V2Se9 (space group C2/c)
functional: DFT-r2SCAN
magnon bandwidth W: 112 meV
lowest spin-wave speed c_min: 14 km s⁻¹

HgCd3S4 (space group Pmn2_1)
functional: r2SCAN with spin–orbit coupling
600 K thermoelectric power (TEP) without doping: -749 uV/K

CaZn13 (space group Fm-3c)
functional: DFT-r2SCAN
lowest plasmon energy ħω_pl: 11.43 eV

V4AuSiC2 (space group P-6m2)
functional: DFT-r2SCAN
Vzz at the C nucleus: 0.04 ×10²¹ V/m²